Within PBE+D3(BJ), the (10-10) surface of wurtzite CdS (P63mc) (10.9 Å film) (remark: doubtful: it includes the strain energy of another functional's geometry) is found to have a γ$_{surf}$ of 0.5 J/m².